Computed values

initially bare Ag(111), after adsorbing 1.2 Cl per nm², 0.86 nm² cell
functional: r2SCAN+rVV10
remark: from a provisional projection
mean ICOHP of the intact Ag–Ag back bonds before modification, for surface Ag bonded to 1 Cl of the added atoms: -0.62 eV
mean ICOHP of the intact Ag–Ag back bonds after modification, for surface Ag bonded to 1 added Cl: -0.58 eV